DFT results

formula, symmetry, system, functional, result
triclinic GaTiF₆, P1̄, -, r2SCAN+U, magnetic moment 0.1 μB per atom
orthorhombic CaAu₂In, Cmcm, nonmagnetic calculation, PBE, density 9.80 g/cm³; cohesive energy 3.18 eV/atom; states at Fermi level 0.53 per eV per atom